[r²SCAN] GaRuNiHf in F-43m: CIE L* = 73, colour parameter a* = 1, CIE 1976 b* coordinate = -3, C*_ab = 3